Calculated properties

crystal, symmetry, system, functional, result
In3P2Sb, F222, -, DFT-PBE, cell volume per atom 29.6 Å3/atom
Hf₃Ti₂NbN₆, Amm2, [100] axis strained uniaxially by +4.5%, DFT-PBE, mean density of states in a window of roughly ±0.4 eV centred on EF 0.399 states/eV per atom
4H-SiC, -, "+2.25% (0001) biaxial strain, out-of-plane dimension fixed", DFT (LDA), average distance from each atom to its closest neighbor 1.895 Å; distance from carbon to the closest atom in its first coordination shell 1.892 Å; distance from carbon to the furthest atom in its first coordination sphere 1.913 Å
In3GaTe4, -, "sheet, +4.5% biaxial strain in its plane", BLYP, conduction-band effective mass 0.14 m_e